Ba2Bi (I4/mmm) / optB88-vdW / net moment 0.0 μB per atom
trigonal Zr2O (P-3m1) / r2SCAN / net moment 0.0 μB per atom
tetragonal Y4As3S (I4/mmm) / r2SCAN / net moment 0.0 μB per atom
monoclinic Zn2CdS3 (Cc) / r2SCAN / net moment 0.0 μB per atom
rhombohedral Mo31WO48 (R3) / r2SCAN+U / net moment 0.0 μB per atom
rhombohedral Sb2AsTe (R-3m) / r2SCAN+rVV10 / net moment 0.0 μB per atom
tetragonal Bi2CdBa (I4/mmm) / r2SCAN+rVV10 / net moment 0.0 μB per atom
monoclinic In5As3Se3 (Cm) / r2SCAN / net moment 0.0 μB per atom
rhombohedral BeCo3Sc2 (R-3m) / r2SCAN / net moment 0.6 μB per atom
cubic RhTa3 (Pm-3n) / PBEsol / net moment 0.0 μB per atom
cubic Pa3LiO8 (Pm-3m) / r2SCAN / net moment 0.0 μB per atom
Be7Sn8BiAs16 (I-4) / r2SCAN / net moment 0.0 μB per atom